Simulation summary

Zn2Ni5Si(1 1 4) surface (space group #139) by RPBE (remark: on (114), nearest to Ni) → activation barrier Ea for dissociating gaseous H2 on the surface, calculated with the RPBE functional 0.08 eV